Within r2SCAN+U, olivine-type CaMnGeO4 is found to have a bulk modulus of 104 GPa.

SbSe2 [C2/m] was studied in r2SCAN+D4, where its volume equals 28 Å³/atom.

SrHf7O15 [P-1] was studied in hybrid DFT (HSE06), where its calculated band gap equals 5.9 eV.

Within r2SCAN+D4, AgSbSeS [Pnma] is found to have a density of 5.64 g/cm³ and an energy above competing phases of 15 meV/atom.

OsIr2 [P3112] was studied in r2SCAN+rVV10, where its magnetic moment equals 0.0 μB/atom.

BiSbO3 [Imma] was studied in DFT (r2SCAN), where its magnetic moment equals 0.0 μB/atom.

Within r2SCAN+rVV10, SrCu2GeSe4 [P3121] is found to have a formation energy of -0.8 eV/atom.

Hf14Ru20Ga11 [I4/m] was studied in DFT (r2SCAN), where its bulk modulus equals 205 GPa.